r²SCAN predicts that Pt7Ge [#225] (+2% strain applied along the [110] axis) has a density of 19.46 g/cm³, an average distance from each atom to its closest neighbor of 2.767 Å, a shortest Ge–neighbor distance in the first coordination shell of 2.767 Å, a maximum first-shell bond length around germanium of 2.842 Å and a mean ε_trans of -0.849 %. AM05 predicts that Sn2Co4MnTi [#129] (remark: doubtful: it includes the strain energy of another functional's geometry) has a formation energy of -0.3 eV atom⁻¹. GW (G₀W₀@r2SCAN) gives ZrCa2O4 [#139] a theoretical minimum direct band gap of 5.520 eV. rev-vdW-DF2 predicts that PtSnTiTe6 [#146] has a density of states N(E) averaged over approximately EF ± 0.2 eV of 0.702 states/eV per atom. r²SCAN predicts that NiPt5Ge3 [#38] has an average volume per atom of 15 Å³ per atom. PET-OMat-S (machine-learned potential) gives Zr2CoNiSi2 [R-3m] (remark: without LO-TO splitting) a maximum zone-center phonon frequency (no LO-TO splitting) of 331 cm^-1. MACE-MPA-0 (machine-learned potential) gives CoTi2Te4 [C2/m] an average volume per atom of 22 Å³ per atom. MS1 gives In5AgY6 [#65] (remark: doubtful: it includes the strain energy of another functional's geometry) a formation energy of -0.6 eV atom⁻¹.